formula	space group	system	functional	remark	result
orthorhombic IrRu2MoO8	Pmmm, No. 47	-	SevenNet-0 (machine-learned potential)	-	frequency of the lowest Γ-point optical mode (negative values denote imaginary frequencies) 68.71 cm⁻¹
tetragonal lithium orthoantimonate (Li3SbO4)	I4/mmm, No. 139	under biaxial strain of +2.4% in the (001) plane, other dimensions fixed	PBEsol	-	frequency of the lowest Γ-point optical mode (negative values denote imaginary frequencies) -95.15 cm⁻¹; ⟨ε_∞⟩ 4.249; orientationally averaged refractive index in the long-wavelength limit 2.061; signed birefringence (n_ε − n_ω) -0.076
TaTiC2	P4/mmm	-	PBEsol	-	frequency of the lowest Γ-point optical mode (negative values denote imaginary frequencies) 239.5 cm⁻¹
cubic barium aluminum tantalate (Ba2AlTaO6)	Fm-3m, No. 225	-	PBEsol	-	frequency of the lowest Γ-point optical mode (negative values denote imaginary frequencies) 135.2 cm⁻¹; ⟨ε_∞⟩ 4.716; orientationally averaged refractive index in the long-wavelength limit 2.172; signed birefringence (n_ε − n_ω) 0.000
Ga2InAlSb4	P3m1	-	PBEsol	-	frequency of the lowest Γ-point optical mode (negative values denote imaginary frequencies) 28.87 cm⁻¹
trigonal YIn5N6	P31m, No. 157	-	PET-MAD-S 1.6 (machine-learned potential)	-	frequency of the lowest Γ-point optical mode (negative values denote imaginary frequencies) 92.21 cm⁻¹
orthorhombic AgPtNb3W3	Pmmm, No. 47	-	PET-MAD-S 1.6 (machine-learned potential)	-	frequency of the lowest Γ-point optical mode (negative values denote imaginary frequencies) 52.51 cm⁻¹
monoclinic Ag3LiI4	C2/m, No. 12	-	PBE	-	frequency of the lowest Γ-point optical mode (negative values denote imaginary frequencies) 28.11 cm⁻¹
orthorhombic Sc2YN3	Immm, No. 71	at a pressure of 6 GPa	r²SCAN	-	frequency of the lowest Γ-point optical mode (negative values denote imaginary frequencies) 190.6 cm⁻¹
tetragonal VHfO4	P-4m2, No. 115	-	MACE-MPA-0 (machine-learned potential)	-	frequency of the lowest Γ-point optical mode (negative values denote imaginary frequencies) -170.9 cm⁻¹
cubic SnHfO4	F-43m, No. 216	-	PBE	-	frequency of the lowest Γ-point optical mode (negative values denote imaginary frequencies) 11.36 cm⁻¹; ⟨ε_∞⟩ 2.288; orientationally averaged refractive index in the long-wavelength limit 1.513; signed birefringence (n_ε − n_ω) 0.000
cubic Hg3CdSe4	P-43m, No. 215	biaxially strained by -1.5% in the (001) plane	PBEsol	-	frequency of the lowest Γ-point optical mode (negative values denote imaginary frequencies) 14.99 cm⁻¹
Sn2CO2	-	nanosheet, strained +1.5% along both in-plane axes	MACE-MPA-0+D3(BJ) (machine-learned potential)	-	frequency of the lowest Γ-point optical mode (negative values denote imaginary frequencies) 96.90 cm⁻¹
hcp Ir	P63/mmc	+2% biaxial strain in the (0001) plane	PBEsol	-	frequency of the lowest Γ-point optical mode (negative values denote imaginary frequencies) 127.2 cm⁻¹
rhombohedral ZnMgO2	R-3m, No. 166	uniaxial strain ∥ [0001]: -3%, transverse dimensions constant	PBEsol	-	frequency of the lowest Γ-point optical mode (negative values denote imaginary frequencies) 185.8 cm⁻¹; ⟨ε_∞⟩ 3.971
trigonal FeCrP2	P-3m1, No. 164	-	MACE-MPA-0 (machine-learned potential)	-	frequency of the lowest Γ-point optical mode (negative values denote imaginary frequencies) 185.4 cm⁻¹
ZrTiCu2	Amm2	-	EAM (force field)	doubtful: it relaxed to a cell whose proportions differ from the given one's by over 8%	frequency of the lowest Γ-point optical mode (negative values denote imaginary frequencies) 61.16 cm⁻¹
rhombohedral Al2Sc2YN5	R-3m, No. 166	-	PET-MAD-S 1.6 (machine-learned potential)	-	frequency of the lowest Γ-point optical mode (negative values denote imaginary frequencies) 104.3 cm⁻¹
orthorhombic Zn2C	Pnnm, No. 58	-	PET-MAD-S 1.6 (machine-learned potential)	-	frequency of the lowest Γ-point optical mode (negative values denote imaginary frequencies) 83.09 cm⁻¹
rhombohedral Al4P3As	R3m, No. 160	-	PBE	-	frequency of the lowest Γ-point optical mode (negative values denote imaginary frequencies) 70.23 cm⁻¹; ⟨ε_∞⟩ 8.462; orientationally averaged refractive index in the long-wavelength limit 2.909; signed birefringence (n_ε − n_ω) -0.003
rhombohedral Hg5STe4	R3m, No. 160	-	PET-OMat-S (machine-learned potential)	-	frequency of the lowest Γ-point optical mode (negative values denote imaginary frequencies) 15.96 cm⁻¹
monoclinic Si2GeO6	C2, No. 5	biaxially strained by +0.8% in the (010) plane	rigid-ion Morse (force field)	-	frequency of the lowest Γ-point optical mode (negative values denote imaginary frequencies) 131.3 cm⁻¹
orthorhombic NbZrPbBaO6	Pmmm, No. 47	-	MACE-MPA-0 (machine-learned potential)	-	frequency of the lowest Γ-point optical mode (negative values denote imaginary frequencies) -88.60 cm⁻¹
cubic Ru3Si	Fm-3m, No. 225	lattice parameters set to Fe3Si values	SevenNet-l3i5 (machine-learned potential)	-	frequency of the lowest Γ-point optical mode (negative values denote imaginary frequencies) 223.1 cm⁻¹